SnTiSe4 [Imma, No. 74], (110) face, 7.8 Å thick by PBE (remark: doubtful: it includes the strain energy of another functional's geometry) → surface energy σ 0.16 J/m²
HfSiO4 [P-421m, No. 113], (100) face, 4.5 Å thick by WC (remark: doubtful: it includes the strain energy of another functional's geometry) → surface energy σ 0.38 J/m²
Al2NiPt [Pmn21, No. 31], (100) face, 4.1 Å thick by SevenNet-0 (machine-learned potential) → surface energy σ 1.65 J/m²
AlNa3GeSe [Ima2, No. 46], (010) face, 6.9 Å thick by PBEsol+D3(BJ) (remark: doubtful: it includes the strain energy of another functional's geometry) → surface energy σ 0.50 J/m²
VAlO4 [I-4m2, No. 119], (100) face, 3.7 Å thick by PET-OMat-S (machine-learned potential) → surface energy σ 0.33 J/m²
W2MoN3 [Cm], (010) surface, 7.2 Å film by PBE → surface energy σ 1.83 J/m²
NbTaC2 [R-3m, No. 166], (10-10) face, 5.5 Å thick by PBE → surface energy σ 3.16 J/m²
Sc2AlN3 [Immm], (001) surface, 9.2 Å film by PBEsol → surface energy σ 2.75 J/m²